ZrVTe4 [Pnma, #62] by r2SCAN+rVV10 => E_f -0.69 eV per atom